Computed values

Interstitial O in zinc-blende GaP in F-43m (in the lowest form on its migration path) was studied in GGA-PBEsol (remark: not checked against measurements), where its lowest principal value of the elastic dipole (positive if it expands the crystal) (charge 0) equals 2.4 eV, its middle principal value of the elastic dipole (positive if it expands the crystal) (charge 0) equals 2.5 eV and its highest principal value of the elastic dipole (positive if it expands the crystal) (charge 0) equals 14.1 eV.

Within r²SCAN, an O vacancy near the interface of amorphous Al2O3 on amorphous InGaZnO4 (6.4 Å into the amorphous InGaZnO4 from interface 1, total charge 0, reaction: the O vacancy + H2 → 2 H on its cations) (remark: one path at one site in one model; an end point may not be fully relaxed; not checked against measurements) is found to have an energy of the initial state relative to the neutral site alone and H2 in the gas of 0.44 eV.

Within r2SCAN+rVV10//rev-vdW-DF2, OH adlayer on the Rh(211) surface (cell cross-section 1.07 nm^2) (remark: at best metastable in rev-vdW-DF2; the slab's lower magnetic state isn't used) is found to have a mean formation energy per adsorbate (9.4 per nm², against H2O(g) and H2(g)) of -0.33 eV.

the reaction N2H4* → 2 NH2* on Ru(0001) precovered with 1.3 (EtCp) per nm² (1.59 nm² cell) was studied in harmonic transition-state theory on RPBE//rev-vdW-DF2, where its log10 of the forward rate constant in s⁻¹ (200 °C) equals 9.1, its log10 of the forward rate constant in s⁻¹ (300 °C) equals 9.8, its log10 of the forward rate constant in s⁻¹ (400 °C) equals 10.3 and its log10 of the backward rate constant in s⁻¹ (300 °C, per site at unit coverages) equals -9.1.

Within r2SCAN+rVV10//rev-vdW-DF2, C₂H₄(ad) → 2 CH₂(ad) on RuSi(110) (CsCl type, Ru/Si-terminated) (remark: not checked against measurements) is found to have a reaction energy (each species adsorbed separately) of 1.06 eV.

MoHCp adsorbed on Mo/Si-terminated tetragonal MoSi2(110) was studied in optB88-vdW//rev-vdW-DF2 (remark: the same calculation in rev-vdW-DF2 missed its lab check), where its formation energy (against Mo(s), CH4(g) and H2(g)) equals 3.96 eV.

An In atom (bonded to 6 O at 2.13 to 2.40 Å) in amorphous-phase InGaZnO₄ (defect-free quenched configuration #8) was studied in LAK on r2SCAN geometries (remark: such values missed their lab check, which had only other elements; a learned potential made the glass), where its quadrupole coupling C_Q of ¹¹⁵In equals 203 MHz.

CHNH₂(ads) → NH₂(ads) + CH(ads) on mixed-terminated (Al/Co) CoAl(110) was studied in harmonic transition-state theory on optB88-vdW//rev-vdW-DF2 (remark: the same calculation in rev-vdW-DF2 missed its lab check on barriers), where its log10 of the forward rate constant in s⁻¹ (200 °C) equals 9.6, its log10 of the forward rate constant in s⁻¹ (300 °C) equals 10.3, its log10 of the forward rate constant in s⁻¹ (400 °C) equals 10.8 and its log10 of the backward rate constant in s⁻¹ (300 °C, per site at unit coverages) equals 3.3.

an isolated pair of neutral Os and Pt atoms (lowest electronic state found, relative to the separate atoms) was studied in scalar-relativistic r2SCAN (remark: not checked against measurements), where its interaction energy (0.45 Å apart) equals 7775.2 eV, its interaction energy (0.5 Å apart) equals 5431.6 eV, its interaction energy (0.6 Å apart) equals 2768.3 eV, its interaction energy (0.7 Å apart) equals 1524.6 eV, its interaction energy (0.8 Å apart) equals 874.9 eV and its interaction energy (0.9 Å apart) equals 515.7 eV.

Within optB88-vdW//rev-vdW-DF2, cyclo[C(CH)CCHCHCH] adsorbed on Pt(111) (remark: the same calculation in rev-vdW-DF2 missed its lab check) is found to have a formation energy (against CH4(g) and H2(g)) of 6.65 eV.

Within harmonic transition-state theory on rev-vdW-DF2, SiH₃OC(CH₃)(CHC(CH₃)(O))* → acac* + SiH₃* on the Si-terminated (011) surface of MnP-type RhSi (b < a < c) (acac: acetylacetonate) (remark: this method missed its lab check on barriers; DFT didn't follow the whole path) is found to have a log10 of the backward rate constant in s⁻¹ (300 °C, per site at unit coverages) of 1.3 and a log10 of the reaction probability per collision from the gas (300 °C) of 0.0.

Within HISS, a Pb atom occupying a Hf lattice site in monoclinic hafnia in P2₁/c, #14 (N↑ − N↓ equivalent to 0 μB at q = 0 and 1 μB at q = -1) (remark: one charge is never the lowest (negative U); such values missed their lab check) is found to have an emission width at 0 K (electron capture at charge 0) of 0.65 eV.

Within HSE06 on r2SCAN+rVV10 geometries, Mo-site-doped 2H-MoS₂ (P63/mmc) with an atomic ratio Ta/(Mo + Ta) of 4.17% (7.7×10²⁰ cm⁻³) (neutral dopants periodically arranged in the layered bulk, cell fixed to the undoped r2SCAN+rVV10 one, spin-orbit interaction omitted) (remark: not checked against measurements) is found to have a band velocity relative to the undoped band's (corrected for the array's band folding, at the Fermi surface) of 0.99, a spectral weight kept by the unfolded band (at the Fermi surface) of 86 %, a share of the band on Ta (at the Fermi surface) of 5.2 % and a share of the band on the replaced atom before doping (at the Fermi surface) of 2.9 %.

Within HSE06 on r2SCAN+rVV10 geometries, yttrium-doped wurtzite GaN (16.7% of cation sites) ((0001) film, biaxial strain ε = +2%, one Ga₄₀Y₈N₄₈ quasirandom cell, lowest-lying unconstrained +P to −P path found, 48 f.u.) is found to have a computed band gap (at the transition state) of 2.7 eV.

Within r2SCAN with spin–orbit coupling, CrB-type strontium monogermanide (at the r2SCAN equilibrium geometry, lattice constants ordered c < a < b) is found to have a mean Fermi velocity of 5.67 ×10⁵ m/s.

Within r2SCAN+rVV10//rev-vdW-DF2, an adlayer of NH2 on Ni-terminated δ-Ni2Si(100) (axes b < a < c) (1.05 nm² cell) (remark: not checked against measurements; the surface itself rearranges) is found to have a mean formation energy per adsorbate (11.5 per nm², against NH3(g) and H2(g)) of -0.17 eV and a mean formation energy per adsorbate (14.3 per nm², against NH3(g) and H2(g)) of 0.11 eV.

an antiparallel bilayer of PtSe2 on HfSe2 in AbC CbA stacking (stacking order: bottom → top, anions: uppercase, in-plane lattices: strained to match) was studied in r2SCAN+rVV10 (remark: not checked against measurements), where its energy relative to AbC AcB stacking equals 85.50 meV per unit cell, its interlayer spacing between the facing atomic planes equals 3.753 Å and its electrostatic potential step (vacuum above minus below) equals 100.0 mV.

The reaction [C4H9S]* + HfI4 → I* + [C4H9S]HfI3 at a full inhibitor layer of butanethiol (bound by BuSH → C4H9S* + ½ H2; 6.1 per nm²) on clean Cu(111) surface (simulation cell cross-section 1.48 nm²) was studied in r2SCAN+rVV10 (remark: a surface atom is drawn up, over an unknown barrier; an inhibitor lifts off the surface, over an unknown barrier; includes a rearrangement of the surface), where its Bader charge of the reacting Cu atom at the transition state equals 0.48 e, its Bader charge of the reacting S atom at the transition state equals -0.57 e, its Bader charge of the reacting Hf atom at the transition state equals 2.05 e and its Bader charge of the reacting I atom at the transition state equals -0.55 e.

The reaction O-H* + ZrCp(NMe2)3 → O-Zr(C5H5)(NMe2)2* + HNMe2 (first ligand exchange) on hydroxylated monoclinic ZrO2(-111), with 4.5 bridging OH per nm² (1.33 nm² cell) was studied in r2SCAN+rVV10 (remark: the saddle covers only part of the step; the saddle may be that of another motion), where its zero-point correction to the activation barrier (from an intermediate) equals -0.05 eV and its zero-point correction to the transition-state energy (relative to the separated reactants) equals 0.07 eV.

The etch step (*O)Si(OH)3 + H3PO4(g) → *OH + Si(OH)3(OPO(OH)2)(g) (H3PO4 breaking the last Si-O back bond; once the site has reacted with 2 H2O) on OH-functionalized amorphous SiO₂ at 4.1 OH/nm² (scission of the 1.63 Å bond at the Si with starting Si-O bonds of 1.61, 1.61, 1.63 and 1.65 Å, in-plane cell area 1.45 nm²) was studied in HSE06-D3(BJ)//r2SCAN+rVV10 with a ωB97M-V cluster correction (remark: r2SCAN+rVV10 missed its lab check on barriers; a higher saddle may lie on the way; one patch of a glass that a learned potential made; one site of one small amorphous model; the surface is metastable, as it has a lower form), where its activation barrier (from the adsorbed state) equals 1.95 eV, its transition-state energy (relative to the separated reactants) equals 0.37 eV, its reverse barrier (from the adsorbed products) equals 1.15 eV and its overall barrier (largest rise from any state to a later one, desorption included) equals 2.02 eV.

O at the Ru(0001)/N-terminated WC-type TaN(0001) coincidence interface (substitutional at the Ru site under greatest compression, 1.01 nm² per solute, 16:13 supercell matching, rotation 13.9°, in-plane strain in TaN of 2.2% and 2.2%) was studied in r²SCAN (remark: not checked against measurements; an idealized interface, with no sites tried inside the TaN), where its segregation energy from an interstitial site in bulk Ru (negative if bound) equals -1.61 eV.

Within B2GP-PLYP-D3(BJ)//ωB97X-D3(BJ), InCl(PH₃) → In(PH₃) + Cl (gas phase) (remark: not checked against measurements) is found to have a bond dissociation energy at 0 K of 4.48 eV.

Within PBE0-D3(BJ)//ωB97X-D3(BJ), the gas-phase dissociative electron attachment e⁻ + LaMe3 → LaMe2⁻ + CH3 (remark: not checked against measurements) is found to have a thermochemical threshold energy at 0 K of 1.93 eV.

A vacancy of N in beta-Si3N4 in P63/m (charge -2, spin 1/2, on the N site with 3 Si at a mean 1.74 Å, about Cs symmetry, nucleus: N with 3 Si at 1.70 to 1.83 Å, 1.83 Å from the atom with the most spin) was studied in DD-PBE0 on HSE06 geometries, where its isotropic ¹⁴N hyperfine coupling a equals 43.7 MHz, its axial ¹⁴N hyperfine coupling b (A∥ = a + 2b) equals 2.31 MHz, its quadrupole coupling eQVzz/h of ¹⁴N equals -2.42 MHz and its net spin on the atom (in its Voronoi cell) equals 0.063 electrons.